Q: What does r²SCAN molecular dynamics give for the recoil ejection of HfF from the surface of reconstructed clean monoclinic HfO2(001) in which each replaced O then gave way to 2 F, at 11.4 per nm² (Hf at z_top − 1.41 Å (z_top = highest atom), HfF kicked as one unit along the outward normal with its shared ligands, bonded to the surface via 3 Hf-O, 3 Hf-F and 1 F-Hf, A = 1.06 nm², T = 0 K, 22.13 eV recoil, single trajectory, fragment = kicked atoms + ligands that went with them − any that came off) (remark: may be off, as the trajectory didn't conserve energy well)?
A: The magnetic moment within the departing fragment's atomic spheres (at 12.87 fs) is 0.00 μB, the magnetic moment within the departing fragment's atomic spheres (at 23.47 fs) is 0.00 μB, the magnetic moment within the departing fragment's atomic spheres (at 37.64 fs) is 0.00 μB, the magnetic moment within the departing fragment's atomic spheres (at 53.61 fs) is 0.00 μB, the magnetic moment within the departing fragment's atomic spheres (at 71.78 fs) is 0.00 μB and the magnetic moment within the departing fragment's atomic spheres (at 92.08 fs) is 0.00 μB.